First-principles data

| crystal | system | method | remark | result |
|---|---|---|---|---|
| Si(110), with one H on each top Si atom | etch step (*Si)(*SiH)SiF2 + HF(g) + H2O(g) → (*SiH)SiF3 + *SiH + H2O(g) (HF breaking the Si-Si back bond, with H2O as the proton's relay; once the site has reacted with 1 HF), 1.25 nm² cell | r2SCAN+rVV10 | its k-points omit Γ, so the gap may be too wide | highest occupied level of the slab (before the step, relative to vacuum) -5.50 eV; lowest unoccupied level of the slab (before the step, relative to vacuum) -3.45 eV; highest occupied level of the slab (after the step, with any gaseous product gone, relative to vacuum) -5.77 eV; lowest unoccupied level of the slab (after the step, with any gaseous product gone, relative to vacuum) -3.66 eV |
| wurtzite GaN alloyed with Sc at 8.33% of the cation sites | no applied stress, one quasirandom Ga$_{44}$Sc$_{4}$N$_{48}$ supercell, single-domain homogeneous reversal by way of the h-BN-type structure | PBEsol | not checked against measurements | switching barrier 389.2 meV per formula unit; energy of the reversed state relative to the start, with the dopants left in place 0.0 meV per formula unit |
| O vacancy in a stack of orthorhombic Hf0.5Zr0.5O2 between TiN(111) electrodes | interface 2, 3.6 Å between the site and the outermost electrode plane, in o-phase Hf$_{0.5}$Zr$_{0.5}$O$_{2}$, nearest neighbours 2 Hf and 1 Zr, 6.3·10¹³ cm⁻² | r2SCAN | one site in one model; the oxide holds a little charge at the Fermi level; only its sign was checked against measurements | shift of the electron barrier (positive if the effective work function rises) 0.06 eV |
| TS2 (Si–N hydrolysis assisted by H$_{3}$PO$_{4}$, Si nitride model cluster Si(NH$_{2}$)$_{2}$(OH)-N(SiH$_{3}$)$_{2}$, aqueous phase) | 3 further explicit waters, etchant at 1 mol/L, associative path; at this point: H transfer | ωB97M-V/SMD//B3LYP-D4 | - | Si-N Wiberg bond order (bond to the leaving group) 0.72; intrinsic atomic orbital charge on the central Si 1.77 e; intrinsic atomic orbital charge on the leaving N -1.33 e |
| amorphous InGaZnO$_{4}$ cooled from the melt at 3 K/ps | In atom (with a share of the trapped electrons; neighbours O at 2.06, 2.20, 2.27 and 2.54 Å; nearest metal In at 2.88 Å; 1.86 Å from the defect) at an O vacancy (charge 0; the missing O was bonded to 3 In; nearest metals In at 1.9 Å, In at 2.0 Å, In at 2.1 Å, Zn at 2.9 Å and Ga at 3.4 Å) | r2SCAN ΔSCF | not checked against measurements; a learned potential made the glass | core-level In 3d binding-energy shift (relative to its element's mean in the defect-free film) -0.21 eV |
| IrF$_{6}$ on Ir(211) with 3.7 preadsorbed Al atoms per nm² | lateral cell area: 1.09 nm² | r2SCAN+rVV10//rev-vdW-DF2 | the same calculation in rev-vdW-DF2 missed its lab check on clean surfaces; the surface itself rearranges; it may split as it lands | adsorption energy (negative if bound) -6.23 eV |
| PH adsorbed on Ni/Si-terminated NiSi(010) (axes b < a < c) | - | r2SCAN+rVV10//rev-vdW-DF2 | the same calculation in rev-vdW-DF2 missed its lab check | formation energy (against PH3(g) and H2(g)) -1.64 eV |
| (benzene)(1,3-cyclohexadiene)ruthenium adsorbed on bare RuAl(110) | undissociated, 1.00 molecules/nm² | vdW-DF2 | the same calculation in r2SCAN+rVV10 missed its lab check; partly dissociated, with a bond stretched by over 18%; at best metastable, as a reacted form is lower in r2SCAN+rVV10 | adsorption energy (negative if bound) -0.68 eV |
| an extra La atom in organosilicate glass (SiCOH) with one methyl group to each Si | charge +2, Fermi level at mid-gap, mean over cells' lowest sites | r2SCAN+rVV10 on r2SCAN geometries | not checked against measurements; the glass is a bond-switching model | solution energy (against bulk La) 0.74 eV; solution energy (against a free La atom) -3.48 eV |
| InAs (F-43m) with Sn on 1.56% of the In sites (2.8×10²⁰ cm⁻³) | periodic array of neutral dopants, at the undoped r2SCAN+rVV10 lattice, no spin-orbit coupling | r2SCAN | not checked against measurements; the sampled k-points may miss some valleys | Fermi level above the conduction band edge (undoped host with as many electrons in jellium) 1.201 eV |
| clean Mo(110) | O atom (bonded to C, and to 2 Mo of the surface; one of 2 alike) of intact adsorbed CO2, adsorbate coverage of 0.89 per nm² | r2SCAN on r2SCAN+rVV10 geometries | at best metastable, as a reacted form is lower | Bader charge of O (ground state) -1.16 e; Bader charge of O (with the core hole, counting its charge) -0.76 e; adsorbate's gain of Bader electrons with the core hole (which overstates the charge transfer) 0.74 |
| monoclinic HfO$_{2}$ | sodium substituting for hafnium (Na$_\text{Hf}$), total magnetic moment 1 μB for q = -2 and 0 μB for q = -3 | DD-r2SCAN | one charge is never the lowest (negative U); the carrier changes its orbital on the way; the host also self-traps holes; such barriers missed their lab check, and real ones can be far lower | Marcus capture barrier (hole capture at charge -3) 0.02 eV |